Computed values

Calculations on the step RuCl2(CO)3* + O* → RuCl2(CO)2* + CO2* on Ru(0001) with a preadsorbed O coverage of 10.1 nm⁻² (1.59 nm² cell) with harmonic transition-state theory on rev-vdW-DF2 (remark: this method missed its lab check on clean surfaces' barriers; the barrier may be too high, as the path starts above the reactants' lowest state; the barrier may be too low, as DFT didn't follow the whole path; a lower path may have been missed; DFT didn't follow the whole path; may be too fast, as any rise to the separated fragments isn't counted) yield a lg(kf/s⁻¹) at 200 °C, site-normalised, unit coverages of -8.4, a lg(kf/s⁻¹) at 300 °C, site-normalised, unit coverages of -4.6 and a lg(kf/s⁻¹) at 400 °C, site-normalised, unit coverages of -1.9.
Calculations on an N atom (in C4H13MoN2O; bonded to 2 C and Mo; one of 2 alike) of the adsorbed product of the step O-Mo(NMe2)3* + H2O → O-Mo(NMe2)2(OH)* + HNMe2 (earlier: Mo(NMe2)4 binds at O-H and loses NMe2 as HNMe2) on silanol-terminated SiO2 (α-cristobalite, (101) face) with 4.9 single ≡Si–OH sites per nm² (coverage 0.61 per nm²) with r²SCAN ΔSCF on r²SCAN+rVV10 geometries (remark: not checked against measurements; not fully relaxed in its magnetic state; the product may have lower forms) yield a N 1s binding energy shift with respect to N bonded to 2 C and Mo in vapour-phase Mo(NMe2)4 of 0.76 eV, an initial-state part of the N 1s shift (relative to N bonded to 2 C and Mo in gaseous Mo(NMe2)4) of 1.31 eV and a final-state (screening) part of the N 1s shift (relative to N bonded to 2 C and Mo in gaseous Mo(NMe2)4) of -0.55 eV.